First-principles data

Q: What does optB88-vdW give for rhombohedral SnPbI<sub>4</sub> (space group R-3m, #166) ((0001)-plane biaxial strain: +0.5%)?
A: The mean electron mass is 0.37 electron masses.

Q: What does PBE+D3(BJ) give for trigonal Al<sub>4</sub>Se<sub>3</sub>S (space group P3m1, #156)?
A: The mean electron mass is 0.48 electron masses.